Calculated properties

r²SCAN predicts that Ac2ScInO6 in P21/c has a mean net atomic charge of Sc from Bader analysis of 2.07 e, a mean net atomic charge of In from Bader analysis of 1.92 e, a mean net atomic charge of Ac from Bader analysis of 2.27 e and a mean net atomic charge of O from Bader analysis of -1.42 e.
r²SCAN gives Ga8Pd2Rh in C2/m a mean net atomic charge of Rh from Bader analysis of -0.96 e, a mean net atomic charge of Pd from Bader analysis of -0.67 e and a mean net atomic charge of Ga from Bader analysis of 0.29 e.
r²SCAN gives Pt3Ni3Nb2 in R32 a mean net atomic charge of Nb from Bader analysis of 1.48 e, a mean net atomic charge of Ni from Bader analysis of -0.16 e and a mean net atomic charge of Pt from Bader analysis of -0.83 e.
r²SCAN gives PtYGe2 in Cmcm a mean net atomic charge of Y from Bader analysis of 1.77 e, a mean net atomic charge of Pt from Bader analysis of -1.43 e and a mean net atomic charge of Ge from Bader analysis of -0.17 e.